Computed values

Compound & Case & Functional & Remark & Energy required to break the bond at T = 0 K [eV] \\
\hline
Cu + PH$_3$ dissociation channel of the isolated Cu(PH$_3$) molecule & - & r²SCAN-D4//ωB97X-D3(BJ) & not checked against measurements & 0.76 \\
cleavage of the HfO–I bond in gas-phase HfOI & - & B2GP-PLYP-D3(BJ)//ωB97X-D3(BJ) & not checked against measurements & 2.91 \\
the gas-phase dissociation YH(OMe)2 → YH(OMe) + OCH3 & - & PBE0-D3(BJ)//ωB97X-D3(BJ) & not checked against measurements & 4.69 \\
the gas-phase dissociation MoCl5(AsH3) → MoCl5 + AsH3 & - & ωB97M-V//ωB97X-D3(BJ) & not checked against measurements & 0.41 \\
the gas-phase dissociation SnMeI2 → SnI2 + CH3 & - & r²SCAN-D4//ωB97X-D3(BJ) & not checked against measurements & 1.03 \\
cleavage of the V(SiH$_3$)Cl$_2$–Cl bond in gas-phase V(SiH$_3$)Cl$_3$ & - & r²SCAN-D4//ωB97X-D3(BJ) & not checked against measurements & 3.77 \\
gas-phase dissociation MoCp2F → MoCp2 + F & - & PBE0-D3(BJ)//ωB97X-D3(BJ) & not checked against measurements & 4.35 \\
gas-phase dissociation Ru(Me-amd)(CO) → Ru(Me-amd) + CO & Me-amd: N,N'-dimethylacetamidinato & ωB97M-V//ωB97X-D3(BJ) & not checked against measurements; far from the other functionals; a ground state's spin is unsure & 2.35 \\
gas-phase dissociation Ga(NMe3) → Ga + NMe3 & - & CCSD(T)//ωB97X-D3(BJ) & not checked against measurements & 0.51 \\
cleavage of the AlH(AsH$_3$)–H bond in gas-phase AlH$_2$(AsH$_3$) & - & ωB97M-V//ωB97X-D3(BJ) & not checked against measurements & 2.15 \\
cleavage of the GeCl(PH$_3$)–Cl bond in gas-phase GeCl$_2$(PH$_3$) & - & CCSD(T)//ωB97X-D3(BJ) & not checked against measurements & 3.88 \\
splitting of a free WClBr3 molecule into neutral WBr3 and Cl fragments & - & PBE0-D3(BJ)//ωB97X-D3(BJ) & not checked against measurements & 3.90 \\